Computed values

Ca₄TeSI₂ (P2/m) by DFT-PBEsol -> density of states N(E) averaged over approximately EF ± 0.2 eV 0.459 states/eV per atom, G_VRH 21.00 GPa, E_VRH 52.52 GPa, polycrystalline Poisson's ratio ν (Hill average) 0.251, polycrystalline longitudinal sound velocity 3.902 km s⁻¹, polycrystalline transverse sound velocity 2.251 km s⁻¹
Y2Pt2Au (Immm) by r²SCAN+rVV10 (remark: doubtful: the average over energy may be far from the value at the Fermi level itself, and can even change the other way) -> density of states N(E) averaged over approximately EF ± 0.2 eV 0.419 states/eV per atom